Calculated properties

- gas-phase ion-pair formation e⁻ + RuCpMe → RuMe⁺ + Cp⁻ + e⁻: B2GP-PLYP-D3(BJ)//ωB97X-D3(BJ) (remark: not checked against measurements; a ground state's spin is unsure) 0 K thermochemical limit for the reaction 9.78 eV
- gas-phase ion-pair formation e⁻ + Sn(OtBu)2 → Sn(OtBu)⁺ + OtBu⁻ + e⁻: ωB97M-V//ωB97X-D3(BJ) (remark: not checked against measurements) 0 K thermochemical limit for the reaction 8.02 eV
- gas-phase ion-pair formation e⁻ + Si(OMe)3(StBu) → Si(OMe)3⁺ + StBu⁻ + e⁻: PBE0-D3(BJ)//ωB97X-D3(BJ) (remark: not checked against measurements) 0 K thermochemical limit for the reaction 8.19 eV
- gas-phase ion-pair formation e⁻ + AlHMe2 → AlMe2⁺ + H⁻ + e⁻: B2GP-PLYP-D3(BJ)//ωB97X-D3(BJ) (remark: not checked against measurements) 0 K thermochemical limit for the reaction 9.13 eV
- gas-phase ion-pair formation e⁻ + ZnMe(NEtMe) → Zn(NEtMe)⁺ + CH3⁻ + e⁻: ωB97M-V//ωB97X-D3(BJ) (remark: not checked against measurements) 0 K thermochemical limit for the reaction 10.42 eV
- the gas-phase dissociative ionization e⁻ + BMe2(NH2) → BMe(NH2) + CH3⁺ + 2 e⁻: CCSD(T)//ωB97X-D3(BJ) (remark: not checked against measurements) 0 K thermochemical limit for the reaction 14.22 eV
- dissociative attachment (e + LuCl → Lu + Cl⁻, gas phase): B2GP-PLYP-D3(BJ)//ωB97X-D3(BJ) (remark: not checked against measurements; includes a large, rough spin-orbit shift; an atom's spin-orbit lowering may be too small) 0 K thermochemical limit for the reaction 2.21 eV
- the gas-phase dissociative electron attachment e⁻ + MoF4 → MoF3 + F⁻: CCSD(T)//ωB97X-D3(BJ) (remark: not checked against measurements) 0 K thermochemical limit for the reaction 1.11 eV
- the gas-phase dissociative electron attachment e⁻ + AlH(nBu) → Al(nBu) + H⁻: CCSD(T)//ωB97X-D3(BJ) (remark: not checked against measurements) 0 K thermochemical limit for the reaction 1.27 eV
- Cl-atom loss on electron ionization of gaseous MoF2Cl4 (products: MoF2Cl3⁺ + Cl + 2 e⁻): r2SCAN-D4//ωB97X-D3(BJ) (remark: not checked against measurements) 0 K thermochemical limit for the reaction 10.94 eV
- the gas-phase ion-pair formation e⁻ + MeCH=NH → CH2CHNH⁺ (rearranged) + H⁻ + e⁻, parent molecule: ethanimine: PBE0-D3(BJ)//ωB97X-D3(BJ) (remark: not checked against measurements) 0 K thermochemical limit for the reaction 11.34 eV
- gas-phase dissociative electron attachment e⁻ + MgEt(OH) → Mg(OH)⁻ + C2H5: B2GP-PLYP-D3(BJ)//ωB97X-D3(BJ) (remark: not checked against measurements) 0 K thermochemical limit for the reaction 1.30 eV